{"compound": "H interstitial close to the Si(001)/HfO₂ interface", "system": "2.2 Å into the amorphous HfO2 from interface 1, the upper (001) face of Si against HfO2, bonded to 1 O at charge +1, bonded to 1 Hf + 1 Si at charge -1", "method": "hybrid DFT (HSE06)", "remark": "one site in one model; one charge is only metastable; its depth differs with its charge; this method missed its lab check", "transition level above valence band of Si (+1/-1) [eV]": 1.35, "transition level below conduction band of Si (+1/-1) [eV]": -0.22, "transition level above valence band of amorphous HfO2 (+1/-1) [eV]": 3.60, "transition level below conduction band of amorphous HfO2 (+1/-1) [eV]": 1.96}